Calculated properties

compound  space group  system  experiment  method  remark  result
Nb3V2W3  Cmmm  -  -  rVV10  -  volume 16.6 Å³/atom
strontium nitride hydride  R-3m, rhombohedral  -  -  r2SCAN  -  lattice constant a 3.806 Å; lattice constant c 18.93 Å; density 3.991 g/cm³; mean distance to the nearest neighbour 2.647 Å; shortest distance between two atoms 2.584 Å
molybdenum(VI) nitride trichloride  P-1, triclinic  2D slab, thickness 1 layer  -  vdW-DF2  -  ionization potential 7.85 eV
Fe2Nb4NiPtSn4  I-4, tetragonal  -  -  LDA  -  formation energy -0.34 eV/atom
Y6Si2PTe3  C2/m  neutral Te vacancy (site 1 of 2), 36-atom cell, from the pure elements  -  HSE06  doubtful: it includes the strain energy of another functional's geometry  formation energy 4.19 eV
M'-type gadolinium orthotantalate (010)  -  t_film = 10.9 Å  -  HISS  -  largest spin moment on one atom 6.928 μB
2H-germanium  -  Ni_Ge center, 1 in every 48 substituted  -  HSE06  doubtful  substitution energy 1.46 eV
MgScY (100)  P4/nmm, tetragonal  t_film = 8.4 Å  -  r2SCAN  -  mean distance to the nearest neighbour 3.179 Å; distance between the film's outermost nuclei 6.899 Å; shortest distance between two atoms 3.045 Å
NbO3Sr  I4/mcm, tetragonal  neutral V_Sr center, 40 atoms per supercell  -  r2SCAN  -  density of states within about 0.4 eV of the Fermi level 0.240 states/eV per atom
C3GeSi7Sn  Cm, monoclinic  -  -  PBEsol  -  formation energy 0.36 eV/atom
MgSe5Sn4  C2/m, monoclinic  I_Se center (site 2 of 3), 1 in every 15 substituted  -  HSE06  -  density of states within about 0.4 eV of the Fermi level 0.133 states/eV per atom
Al3AuSi2Y3 (10-10)  P-62m, hexagonal  t_film = 12.0 Å  -  r2SCAN+SOC  -  density of states within about 0.2 eV of the Fermi level 0.407 states/eV per atom
cobalt monosilicide  P21/c, monoclinic  Ir_Co center, 1 in every 16 substituted  -  r2SCAN  -  density of states within about 0.4 eV of the Fermi level 0.207 states/eV per atom
Mg4Ag3Sn  R-3m  neutral Mg-on-Sn antisite, 32-atom cell  -  r2SCAN  -  density of states within about 0.4 eV of the Fermi level 0.267 states/eV per atom
PtNi4  I4/m  -  -  PBEsol  -  density of states within about 0.4 eV of the Fermi level 1.489 states/eV per atom; spin polarisation near the Fermi level -53.68 %; largest spin moment on one atom 0.654 μB
O3VZn (001)  Pnma, orthorhombic  t_film = 5.0 Å  -  r2SCAN  -  magnetic moment 0.20 μB/atom
Cs2SrCdAs2  P-4m2  Ra substituting for Cs, 1 in 8  -  TM  -  substitution energy -0.02 eV
CuPd9Zr2  P4/mmm, tetragonal  -  -  r2SCAN  -  lattice constant a 3.966 Å; lattice constant c 11.78 Å
hexagonal tantalum disilicide  -  -  band gap = 0 eV (a metal, no gap)  HSE06  -  calculated band gap 0.00 eV
AlAs3In5N3  Cm, monoclinic  neutral V_N center (site 2 of 3), 36 atoms per supercell  -  r2SCAN  -  largest shift of a host atom 0.271 Å
HfNb2Sn2Zr (100)  I4mm, tetragonal  t_film = 8.0 Å  -  r2SCAN  -  surface energy 2.05 J/m2
CGaTi2 MAX phase  P63/mmc, hexagonal  W_Ti center, 1 in every 16 substituted  -  r2SCAN  -  substitution energy 0.93 eV
Cs2F6GaRb  Fm-3m, cubic  Se_F center, 1 in every 18 substituted  -  r2SCAN+D4  -  substitution energy 5.97 eV
Cu3Nb2O8 (001)  P-1, triclinic  t_film = 11.5 Å  -  r2SCAN  not the ground state  surface energy 1.01 J/m2
Cd6S4Se3Zn  R3m, rhombohedral  As_S center (site 3 of 4), 1 in every 12 substituted  -  r2SCAN  -  substitution energy 2.52 eV
Ga3P2As  Cc  (010) surface, 5.8 Å film  -  r2SCAN  -  surface energy 0.87 J/m2
Na4CdAs2  R-3m  neutral Na vacancy (9-fold site), 28-atom cell, from the pure elements  -  WC  doubtful: it includes the strain energy of another functional's geometry  formation energy 1.75 eV
NiRh2 (10-10)  P-3m1, trigonal  t_film = 9.1 Å  -  PBEsol  -  work function 4.97 eV
CuGaSe4Si  I-4, tetragonal  Cd_Ga center, 1 in every 5 substituted  -  PBEsol  -  substitution energy 0.90 eV
Al2In2PSb3  Pm, monoclinic  neutral Al_P center, 32 atoms per supercell  -  r2SCAN  -  mean outward shift of the defect site's first shell of neighbours 0.060 Å; largest shift of a host atom 0.169 Å
Ge4Ni3Pd4Ti (001)  P-42m, tetragonal  t_film = 12.8 Å  -  HSE06  -  calculated band gap 0.00 eV
Ca6Mg2N  Fm-3m, cubic  neutral V_Ca center, 36-atom supercell, elemental reference states  -  LDA  doubtful: it includes the strain energy of another functional's geometry  formation energy 1.46 eV